[rev-vdW-DF2] adsorbed TiCl on the Si-terminated (111) surface of C54-phase TiSi2 at a preadsorbed Si coverage of 8.8 atoms nm⁻², 1.36 nm² cell: shortest bond from adsorbate Ti to surface Si = 2.47 Å, shortest bond from adsorbate Ti to surface Ti = 3.21 Å, Ti-Cl bond length within the adsorbate = 2.22 Å